Computed values

ordered SnZnSe1.5Te0.5 (space group C2) by r2SCAN (remark: doubtful: it relaxed to a cell whose proportions differ from the given one's by over 8%) -> electron effective mass m* 0.30 m_0
Y3AlHf2N4 (space group Cm) by HSE06+D3(BJ) -> mean density of states in a window of roughly ±0.4 eV centred on EF 0.313 states/eV per atom, excess enthalpy over a mechanical mixture of R-3m Al2HfN2 and R-3m Y2HfN2 27.97 meV atom⁻¹